Within DFT (PBEsol), trigonal Cu1 Y3 Zn2 in P3̄m1 is found to have a V/N of 21 Å3/atom.

trigonal C4 Hf1 Mo1 Si2 in P3m1 (+2% biaxial strain in the (0001) plane) was studied in SevenNet-l3i5 (machine-learned potential), where its V/N equals 13 Å3/atom.

orthorhombic B2 Fe1 Mn3 in Fmm2 was studied in HSE06 hybrid DFT, where its V/N equals 8 Å3/atom.

Within DFT (PBEsol), cubic B1 In3 N4 in P4̄3m (at 3 GPa) is found to have a V/N of 12 Å3/atom.